Calculated properties

| compound | symmetry | functional | result | lab value |
|---|---|---|---|---|
| Co2Rh4Be3Al2 | I4mm | DFT (r2SCAN) | mass density 8.09 g/cm³; energy above the convex hull of competing phases 37 meV per atom; E_coh per atom 5.21 eV atom⁻¹; DOS at EF 0.30 per eV per atom | - |
| BiGa2O5 | Pnma | r²SCAN+rVV10 | mass density 7.73 g/cm³; energy above the convex hull of competing phases 49 meV per atom; E_coh per atom 4.59 eV atom⁻¹ | - |
| Nb2Rh2B3 | Cmcm | DFT (r2SCAN) | mass density 8.87 g/cm³; energy above the convex hull of competing phases 131 meV per atom; E_coh per atom 6.60 eV atom⁻¹; DOS at EF 0.45 per eV per atom | - |
| Zr4TaWTc4C5 | P4mm | DFT (r2SCAN) | mass density 9.80 g/cm³; E_coh per atom 7.39 eV atom⁻¹; DOS at EF 0.29 per eV per atom | - |
| BaCu3SbO5 | P2/m | DFT (r2SCAN) | mass density 5.90 g/cm³; energy above the convex hull of competing phases 69 meV per atom; E_coh per atom 4.45 eV atom⁻¹ | - |
| Cu5InSe4 | P1 | r²SCAN+rVV10 | mass density 6.42 g/cm³; energy above the convex hull of competing phases 66 meV per atom; E_coh per atom 3.65 eV atom⁻¹ | - |
| CaFe2O4 (calcium ferrite) | R-3m | DFT (r2SCAN) | mass density 4.15 g/cm³; energy above the convex hull of competing phases 63 meV per atom; E_coh per atom 5.35 eV atom⁻¹ | CaFe2O4 (Pnma): density = 4.68 g/cm³ |
| Fe6Rh2Pt | P-3m1 | DFT (r2SCAN) | mass density 10.42 g/cm³; E_coh per atom 5.14 eV atom⁻¹; DOS at EF 0.74 per eV per atom | - |
| Ba5Ir2O10 | C2221 | DFT (r2SCAN) | mass density 7.37 g/cm³; energy above the convex hull of competing phases 6 meV per atom; E_coh per atom 5.30 eV atom⁻¹ | - |
| Sr3CoNbN4 | P212121 | DFT (r2SCAN) | mass density 4.91 g/cm³; energy above the convex hull of competing phases 128 meV per atom; E_coh per atom 4.90 eV atom⁻¹ | - |
| ScTiPt2 | Cm | DFT (r2SCAN) | mass density 11.64 g/cm³; energy above the convex hull of competing phases 7 meV per atom; DOS at EF 0.35 per eV per atom | - |
| Bi2CoO5 | C2/m | r²SCAN+U+rVV10 | mass density 9.18 g/cm³; energy above the convex hull of competing phases 138 meV per atom; DOS at EF 0.25 per eV per atom | - |
| Ni9N | P4/mmm | DFT (r2SCAN) | mass density 8.73 g/cm³; energy above the convex hull of competing phases 66 meV per atom; E_coh per atom 4.60 eV atom⁻¹; DOS at EF 1.21 per eV per atom | - |
| Ca2LuBe2Si3 | Cmcm | DFT (PBEsol) | mass density 3.95 g/cm³; DOS at EF 0.55 per eV per atom | - |
| Fe4Rh3Pd | Im-3m | DFT (r2SCAN) | mass density 9.76 g/cm³; energy above the convex hull of competing phases 43 meV per atom; E_coh per atom 5.06 eV atom⁻¹; DOS at EF 0.83 per eV per atom | - |
| Ta7BiP | Pmmn | r²SCAN+rVV10 | mass density 14.72 g/cm³; energy above the convex hull of competing phases 114 meV per atom; E_coh per atom 7.36 eV atom⁻¹; DOS at EF 0.73 per eV per atom | - |